First-principles data

[MEAM (force field)] L12 AlFe3 (space group Pm-3m), (111) surface, 6.2 Å film: surface energy = 1.9 J/m2
[DFT (PBEsol)] Co2PtCu (space group Pmmm), (110) face, 6.3 Å thick: surface energy = 2.0 J/m2
[DFT (PBE)] Ru2HgSi (space group P4/mmm), (110) face, 8.3 Å thick (remark: doubtful: it includes the strain energy of another functional's geometry): surface energy = 1.3 J/m2
[LAK] B1 LiCl, (110) face, 8.9 Å thick (remark: doubtful: it includes the strain energy of another functional's geometry): surface energy = 0.4 J/m2
[DFT (PBEsol)] CdZnS2 (space group P3m1), (11-20) face, 7.9 Å thick: surface energy = 0.4 J/m2
[DFT (PBE)] W2GeSi3 (space group Amm2), (010) face, 11.5 Å thick: surface energy = 2.1 J/m2
[MACE-MPA-0 (machine-learned potential)] Ti2N2O (space group Cmc21), (010) face, 12.0 Å thick: surface energy = 1.2 J/m2
[DFT-LDA] SnSiO4 (space group P21212), (010) face, 7.4 Å thick (remark: doubtful: it includes the strain energy of another functional's geometry): surface energy = 1.4 J/m2
[PET-OMAD-S (machine-learned potential)] TaW2 (space group Fmmm), (100) face, 8.0 Å thick: surface energy = 3.8 J/m2
[revPBE+D3] InGa2Sb3 (space group P3m1), (11-20) face, 8.8 Å thick (remark: doubtful: it includes the strain energy of another functional's geometry): surface energy = 0.6 J/m2
[DFT (PBEsol)] B11 TiAg (space group P4/nmm), (110) surface, 4.1 Å film: surface energy = 1.7 J/m2
[SevenNet-l3i5 (machine-learned potential)] LaPtGe (space group I41md), (110) face, 4.6 Å thick: surface energy = 0.9 J/m2
[DFT (PBE)] GaBi (space group P4/nmm), (001) surface, 9.4 Å film (remark: doubtful: it includes the strain energy of another functional's geometry): surface energy = 0.1 J/m2
[revPBE] HfZr2CN2 (space group Immm), (001) face, 9.8 Å thick (remark: doubtful: it includes the strain energy of another functional's geometry): surface energy = 2.1 J/m2
[PET-OMat-S (machine-learned potential)] In2AlAs2Sb (space group Imm2), (010) surface, 4.3 Å film: surface energy = 0.4 J/m2
[PET-OMat-S (machine-learned potential)] VMnP (space group P4/nmm), (100) face, 8.7 Å thick: surface energy = 2.1 J/m2
[DFT (PBE)] Ge2N2O (space group Cmc21), (010) surface, 8.8 Å film: surface energy = 1.4 J/m2
[DFT (PBE)] NaLaS2 (space group I41/amd), (110) surface, 4.1 Å film (remark: doubtful: it includes the strain energy of another functional's geometry): surface energy = 0.7 J/m2
[DFT-LDA] Ag2F (space group P-3m1), (11-20) face, 4.3 Å thick: surface energy = 1.1 J/m2
[DFT-LDA] TlPb (space group R-3m), (11-20) surface, 5.1 Å film: surface energy = 0.5 J/m2
[DFT (PBE)] InBNAs (space group R3m), (11-20) face, 3.5 Å thick (remark: doubtful: it includes the strain energy of another functional's geometry): surface energy = 0.6 J/m2
[PET-MAD-S 1.6 (machine-learned potential)] Bi2O2Te (space group I4/mmm), (100) face, 7.9 Å thick: surface energy = 0.5 J/m2
[DFT (PBEsol)] hexagonal La2O3 (space group P-3m1), (10-11) face, 11.8 Å thick: surface energy = 1.2 J/m2
[MS2] TiVSi4 (space group P2/c), (001) face, 5.8 Å thick (remark: doubtful: it includes the strain energy of another functional's geometry): surface energy = 2.1 J/m2
[DFT (PBE)] GaAlSb2 (space group Cm), (010) face, 11.0 Å thick: surface energy = 0.3 J/m2
[DFT (PBEsol)] WAs2 (space group C2/m), (100) face, 11.9 Å thick: surface energy = 1.4 J/m2
[r²SCAN+D3(BJ)] AgSe (space group F-43m), (110) surface, 14.8 Å film: surface energy = 0.5 J/m2
[DFT (PBEsol)] Ga4PAsSb2 (space group Cm), (010) surface, 10.3 Å film: surface energy = 0.6 J/m2
[vdW-DF-cx] L12 Ni3Fe (space group Pm-3m), (111) face, 6.1 Å thick (remark: doubtful: it includes the strain energy of another functional's geometry): surface energy = 2.8 J/m2
[r2SCAN meta-GGA] AgCu2 (space group P-3m1), (10-10) face, 4.7 Å thick: surface energy = 1.3 J/m2
[DFT (PBE)] MgTa2O6 (space group P42/mnm), (100) surface, 4.8 Å film: surface energy = 1.0 J/m2
[EAM (force field)] alpha-AuTi3 (space group Pm-3m), (111) surface, 7.0 Å film: surface energy = 1.1 J/m2